First-principles data

DFT (PBEsol) run on Al2PtNi5 (space group #139) finished: density of states within about 0.2 eV of the Fermi level = 0.866 states/eV per atom, spin polarisation near the Fermi level = -34.28 %, largest spin moment on one atom = 0.307 μB
DFT (PBEsol) run on infinite-layer CuSrO2, uniaxial [001] strain of -0.75% finished: density of states within about 0.2 eV of the Fermi level = 0.181 states/eV per atom, mean Fermi velocity = 6.675 10⁵ m/s, energy relative to the unstrained cell = 0.467 meV/atom, uniaxial stress, positive in tension = -1.236 GPa
r²SCAN+rVV10 run on Al2Cr3NbC2 (space group #156), (0001) plane strained biaxially by -1% (remark: doubtful: the average over energy may be far from the value at the Fermi level itself, and can even change the other way) finished: density of states within about 0.2 eV of the Fermi level = 0.635 states/eV per atom
DFT (r2SCAN) run on NiAuRb2F6 (space group #225), in the Rb2AgNiF6 lattice finished: density of states within about 0.2 eV of the Fermi level = 0.159 states/eV per atom, spin polarisation near the Fermi level = 100 %, largest spin moment on one atom = 1.479 μB
TPSS run on MoMn4Ti (space group #216) (remark: doubtful: the average over energy may be far from the value at the Fermi level itself, and can even change the other way) finished: density of states within about 0.2 eV of the Fermi level = 1.555 states/eV per atom
rev-vdW-DF2 run on TiZrHfTe6 (space group #8), uniaxial [010] strain of -1% finished: density of states within about 0.2 eV of the Fermi level = 0.368 states/eV per atom, energy relative to the unstrained cell = 0.678 meV/atom, uniaxial stress, positive in tension = -0.688 GPa
LAK run on V2C (space group #140) finished: density of states within about 0.2 eV of the Fermi level = 0.439 states/eV per atom
DFT (PBEsol) run on InAl3N2As2 (space group Cmm2), on the lattice of InGa3N2As2 finished: density of states within about 0.2 eV of the Fermi level = 0.160 states/eV per atom
HISS run on Sc4P3S (space group Cmmm) finished: density of states within about 0.2 eV of the Fermi level = 0.169 states/eV per atom
DFT (PBEsol) run on Ni3Pt2Co2 (space group #166), -3.6% strain along the [1-100] axis, no transverse cell relaxation finished: density of states within about 0.2 eV of the Fermi level = 1.211 states/eV per atom, spin polarisation near the Fermi level = -71.98 %, largest spin moment on one atom = 1.786 μB, energy relative to the unstrained cell = 24.10 meV/atom, uniaxial stress, positive in tension = -18.98 GPa
HSE06+D3(BJ) run on hexagonal Sb2Te finished: density of states within about 0.2 eV of the Fermi level = 0.074 states/eV per atom
WC run on B4P2BiSb (space group #156) finished: density of states within about 0.2 eV of the Fermi level = 0.096 states/eV per atom
DFT (r2SCAN) run on W6VTa (space group #65) (remark: doubtful) finished: density of states within about 0.2 eV of the Fermi level = 0.304 states/eV per atom
DFT (r2SCAN) run on Al4NiCoPt2 (space group #99) finished: density of states within about 0.2 eV of the Fermi level = 0.469 states/eV per atom
DFT (r2SCAN) run on ScSiO (space group C2/m), on the lattice of LaSiO finished: density of states within about 0.2 eV of the Fermi level = 0.230 states/eV per atom
DFT (PBEsol) run on Ag4Ni (space group #71) finished: density of states within about 0.2 eV of the Fermi level = 0.507 states/eV per atom, shear modulus (Hill average) = 36.16 GPa, Young's modulus (Hill average) = 99.53 GPa, Poisson's ratio (Hill average) = 0.376, longitudinal speed of sound in a polycrystal = 4.148 km/s, transverse speed of sound in a polycrystal = 1.848 km/s